DFT results

Compound, Symmetry, Functional, Remark, Result
tetragonal CaMnCoC2, No. 119, DFT-r2SCAN, -, calculated band gap 0.00 eV
rhombohedral Li3Pm3ZrSe8, No. 166, r2SCAN+rVV10 shifted to the HSE06 gap, -, refractive index at long wavelengths 2.62; electronic permittivity 6.85; refractive index at 589 nm 2.94; birefringence at long wavelengths 0.172; birefringence at 589 nm 0.287; onset of direct absorption at 1 per μm 2.31 eV
Co5Al2SiB2, P4/mbm, DFT-r2SCAN, -, site moments (B) -0.03 μB
La2Ru2Ge, C2/c, DFT-r2SCAN, -, permittivity at 633 nm (ε1) 5.3; permittivity at 633 nm (ε2) 29
orthorhombic Li2Au, No. 62, DFT-r2SCAN, -, width of hyperbolic range 0.00 eV; mean interband ε2 from 800 to 2500 nm 33
orthorhombic Li2Ti2(PO4)3, No. 60, r2SCAN+U, -, calculated band gap 0.10 eV
cubic MgNi4Ag, No. 216, DFT-r2SCAN, -, mean spins with what they induce (Ni) 0.42 μB
Ba2RhF8, C2/m, DFT-r2SCAN, -, largest spin moment within a sphere 0.57 μB
Ba3LuYS6, R-3c, r2SCAN+rVV10 shifted to the HSE06 gap, -, onset of direct absorption at 1 per μm 3.26 eV; calculated onset above band gap 0.06 eV; onset of direct absorption at 10 per μm 3.32 eV; direct absorption at 589 nm 0.00 per μm; efficiency of an ideal solar cell 0.5 μm thick by direct absorption 2.4 %
triclinic RbKSiOSeS, No. 2, r2SCAN+rVV10, -, nearest neighbours (Si–O) 1.70 Å; nearest neighbours (Si–S) 2.06 Å; nearest neighbours (Si–Se) 2.22 Å; nearest neighbours (K–O) 2.67 Å; nearest neighbours (Rb–O) 2.90 Å
orthorhombic La2CuInS5, No. 62, DFT-r2SCAN, -, volume 21.6 Å³/atom
monoclinic Sc6Ir2O, No. 14, DFT-r2SCAN, -, states at Fermi level with spin-orbit coupling 0.65 per eV per atom; cohesive energy with spin-orbit coupling 5.70 eV/atom
monoclinic C4H9Cl3Sn, No. 11, r2SCAN+rVV10, -, hole mass (along c) 0.79 m_e; hole mass (along b) 10 m_e
Mg8Pt2Sn, C2/m, DFT-r2SCAN, -, permittivity at 633 nm (ε1) -12; permittivity at 633 nm (ε2) 22
orthorhombic TiTaMo6, No. 38, DFT-r2SCAN, -, formation energy -0.12 eV/atom
orthorhombic IrIn3, No. 62, DFT-r2SCAN, -, shear modulus 40.0 GPa; Young's modulus 107 GPa; Poisson ratio 0.33; density 10.7 g/cm³; hydrostatic bulk modulus 106 GPa; universal anisotropy index 0.56
rhombohedral La6RuIr2Pd, No. 146, DFT-r2SCAN, "metallic, and in good metals electrons carry most of the heat", bulk over shear modulus 2.87; longitudinal sound speed 3.09 km/s; transverse sound speed 1.51 km/s; mean sound speed 1.69 km/s; Debye temperature 162 K; minimum lattice thermal conductivity 0.35 W/(m K)
trigonal La3In2Al, No. 164, DFT-r2SCAN, -, bulk modulus 52 GPa
monoclinic Na2TlOsBr8, No. 10, DFT-HSE06, -, sizes of the largest moments within atomic spheres (Os) 0.76 μB
hexagonal HfNiGa, No. 190, DFT-r2SCAN, -, reflectance (450 nm) 53 %; reflectance (550 nm) 56 %; reflectance (633 nm) 53 %; reflectance (650 nm) 53 %
trigonal Sr2Mg12In7, No. 147, DFT-r2SCAN, elastically unstable, elastic constant (C11) 50.3 GPa; elastic constant (C12) 37.5 GPa; elastic constant (C13) 31.4 GPa; elastic constant (C33) 50.7 GPa; elastic constant (C44) 15.2 GPa; elastic constant (C14) -11.2 GPa
orthorhombic Fe6NiIr, No. 65, DFT-r2SCAN, -, magnetic moment 2.37 μB/atom
tetragonal SrMgBiF, No. 129, r2SCAN+rVV10 shifted to the HSE06 gap, -, calculated onset above band gap 0.65 eV; onset of direct absorption at 10 per μm 2.68 eV; direct absorption at 589 nm 1.6 per μm; efficiency of an ideal solar cell 0.5 μm thick by direct absorption 13.5 %
Fe3NiP4, Pm, DFT-r2SCAN, -, mean Bader basin volume (Fe) 9.3 Å³; mean Bader basin volume (Ni) 9.7 Å³; mean Bader basin volume (P) 13.7 Å³